First-principles data

gas-phase dissociative electron attachment e⁻ + GeCl2(NMe2)2 → GeCl(NMe2)2⁻ + Cl by B2GP-PLYP-D3(BJ)//ωB97X-D3(BJ) (remark: not checked against measurements) => thermochemical threshold energy at 0 K 1.67 eV
gas-phase negative ion formation via e⁻ + GaF₂(OH) → GaF(OH) + F⁻ by ωB97M-V//ωB97X-D3(BJ) (remark: not checked against measurements) => thermochemical threshold energy at 0 K 1.85 eV
dissociative ionization of gaseous AlFBr₂ into AlBr₂ + F⁺ + 2 e⁻ by electron impact by CCSD(T)//ωB97X-D3(BJ) (remark: not checked against measurements) => thermochemical threshold energy at 0 K 23.92 eV
gas-phase dissociative electron attachment e⁻ + i-C3F7I → CF3CFI + CF3⁻, parent molecule: heptafluoro-2-iodopropane by ωB97M-V//ωB97X-D3(BJ) (remark: not checked against measurements) => thermochemical threshold energy at 0 K 1.98 eV
ionizing electron–Y(NH₂)₂ collision in the gas phase that yields the Y(NH₂) cation, a neutral NH₂ fragment and 2 free electrons by ωB97M-V//ωB97X-D3(BJ) (remark: not checked against measurements) => thermochemical threshold energy at 0 K 9.66 eV
gas-phase dissociative ionization e⁻ + Ge(dmamp) → Ge + dmamp⁺ (rearranged) + 2 e⁻, dmamp: 1-dimethylamino-2-methyl-2-propoxo by ωB97M-V//ωB97X-D3(BJ) (remark: not checked against measurements; an atom's spin-orbit lowering may be too small) => thermochemical threshold energy at 0 K 8.88 eV
the gas-phase ion-pair formation e⁻ + WBr4 → WBr3⁺ + Br⁻ + e⁻ by B2GP-PLYP-D3(BJ)//ωB97X-D3(BJ) (remark: not checked against measurements; a ground state's spin is unsure) => thermochemical threshold energy at 0 K 8.05 eV
gas-phase electron-impact dissociative ionization ScCl₂(NCO) + e⁻ → NCO⁺ + ScCl₂ + 2e⁻ by ωB97M-V//ωB97X-D3(BJ) (remark: not checked against measurements; unsure, as CCSD(T) disagrees) => thermochemical threshold energy at 0 K 16.80 eV
the gas-phase ion-pair formation e⁻ + TeH(NCO) → Te(NCO)⁺ + H⁻ + e⁻ by B2GP-PLYP-D3(BJ)//ωB97X-D3(BJ) (remark: not checked against measurements) => thermochemical threshold energy at 0 K 10.64 eV
gas-phase dissociative ionization e⁻ + HiPr-fmd → CH3CHNHCHNCH(CH3)2 + CH3⁺ + 2 e⁻, parent molecule: N,N'-diisopropylformamidine by ωB97M-V//ωB97X-D3(BJ) => thermochemical threshold energy at 0 K 13.21 eV
gas-phase ion-pair formation e⁻ + Rh(EtCp)(CO)2 → Rh(EtCp)(CO)⁻ + CO⁺ + e⁻ by ωB97M-V//ωB97X-D3(BJ) (remark: not checked against measurements) => thermochemical threshold energy at 0 K 14.92 eV
polar dissociation of an isolated AlH₂Br molecule to AlHBr⁺ and H⁻ by electron impact by ωB97M-V//ωB97X-D3(BJ) (remark: not checked against measurements) => thermochemical threshold energy at 0 K 10.02 eV
gas-phase ion-pair formation e⁻ + Al(vinyl)Cl2 → AlCl2⁻ + C2H3⁺ + e⁻ by CCSD(T)//ωB97X-D3(BJ) (remark: not checked against measurements) => thermochemical threshold energy at 0 K 10.22 eV
the gas-phase dissociative ionization e⁻ + Hguan → (CH3)2CHNHC(N(CH3)2)NC(CH3)2⁺ + H + 2 e⁻, parent molecule: N,N'-diisopropyl-N'',N''-dimethylguanidine by r²SCAN-D4//ωB97X-D3(BJ) => thermochemical threshold energy at 0 K 7.85 eV
the gas-phase dissociative electron attachment e⁻ + CuCp(CNMe) → CuCp + CNMe⁻ (as loosely held pieces), CNMe: methyl isocyanide by PBE0-D3(BJ)//ωB97X-D3(BJ) (remark: not checked against measurements) => thermochemical threshold energy at 0 K 2.58 eV
ionizing electron–SiCl₂(OH₂) collision in the gas phase that yields the SiCl₂ cation, a neutral H₂O fragment and 2 free electrons by B2GP-PLYP-D3(BJ)//ωB97X-D3(BJ) (remark: not checked against measurements) => thermochemical threshold energy at 0 K 9.92 eV